First-principles data

Task: estimate the r2SCAN+rVV10 result for AlBN₂ (space group #26) (remark: doubtful: it includes the strain energy of another functional's geometry).
Answer: enthalpy of mixing ΔH_mix from the P63mc end members AlN and BN 254.7 meV atom⁻¹